{"compound": "initially bare Cu(111) after adding 9.1 Cl per nm²", "system": "one impact of a neutral 35 eV Ar atom, incident along the normal, aimed at a point 0.1 Å from the middle of the widest gap between the top atoms, on a line that passes 0.09 Å from Cu 0.5 Å below the top and 1.39 Å from Cu 2.5 Å below the top, slab at 0 K", "method": "r2SCAN molecular dynamics", "remark": "not checked against measurements; the adsorbed layer starts crowded, so much of this may come from its strain's release; collision chains can meet their periodic images in this cell; one trajectory, not a mean", "N_broken, slab bonds still broken between remaining atoms after relaxing": 16, "N_new, new bonds in the slab between remaining atoms after relaxing": 10}
{"compound": "β-Si3N4(0001) with 6.0 F per nm² alongside 6.0 NH per nm²", "system": "one impact of a neutral 50 eV Ar atom, incident along the normal, aimed at a point 0.1 Å from the highest Si atom, on a line that passes 0.93 Å from F 1.1 Å above the top and 0.10 Å from Si 0.1 Å below the top, slab at 0 K", "method": "r2SCAN molecular dynamics", "remark": "not checked against measurements; one trajectory, not a mean", "N_broken, slab bonds still broken between remaining atoms after relaxing": 2, "N_new, new bonds in the slab between remaining atoms after relaxing": 1}
{"compound": "bare W(110)", "system": "one impact of a neutral 50 eV Ar atom, incident along the normal, aimed at a point 0.1 Å from the middle of the widest gap between the top atoms, on a line that passes 1.57 Å from W at the top and 1.73 Å from W at the top, slab at 0 K", "method": "r2SCAN molecular dynamics", "remark": "not checked against measurements; one trajectory, not a mean", "no. of slab bonds still broken at the end": 0.00}
{"compound": "GaN(0001) with θ(Cl) = 3/4 ML, 1 ML being one per top Ga", "system": "one impact of a neutral 50 eV Ar atom, incident along the normal, on a line that passes 1.65 Å from Cl 1.8 Å above the top and 1.91 Å from Cl 1.8 Å above the top, slab at 0 K", "method": "r2SCAN molecular dynamics", "remark": "not checked against measurements; a longer run might end differently; one trajectory, not a mean", "N_broken, slab bonds still broken between remaining atoms after relaxing": 7, "N_new, new bonds in the slab between remaining atoms after relaxing": 3}